Simulation summary

Crystal; Case; Method; Remark; Result
solid In(C14H26N3)(Me)2 (C14H26N3 has SMILES CC(C)(C)NCc1ccc(CNC(C)(C)C)[n-]1); molecular crystal, space group P-1, 2 formula units per primitive cell, hypothetical packing copied from the Al analogue; rev-vdW-DF2; the real compound may be bridged, and far less volatile; "mean In–N bond distance 2.386 Å; mean In–C bond distance 2.182 Å; shortest intermolecular C···H distance 2.39 Å; min. intermol. H-H dist. 2.19 Å; min. intermol. C-C dist. 3.47 Å; shortest intermolecular In···C distance 4.36 Å"
solid In2(NMe2)4(Me)2; molecular crystal, space group P21/c, 4 formula units per primitive cell, hypothetical packing copied from the Ga analogue, an ordered model of a disordered crystal; rev-vdW-DF2; the real compound may be bridged, and far less volatile; "mean In–N bond distance 2.197 Å; mean In–C bond distance 2.171 Å; shortest intermolecular C···H distance 2.77 Å; shortest intermolecular N···H distance 2.67 Å; min. intermol. H-H dist. 2.31 Å; shortest intermolecular In···C distance 3.98 Å"
solid In2(C7H13N2)2(Me)4 (C7H13N2 has SMILES CC(C)[N-]C1=NCCC1); molecular crystal, space group P21/c, 2 formula units per primitive cell, hypothetical packing copied from the Al analogue; rev-vdW-DF2; the real compound may be bridged, and far less volatile; "mean In–N bond distance 2.222 Å; mean In–C bond distance 2.192 Å; min. intermol. H-H dist. 2.26 Å; shortest intermolecular C···H distance 2.85 Å; min. intermol. C-C dist. 3.62 Å; shortest intermolecular In···C distance 4.37 Å"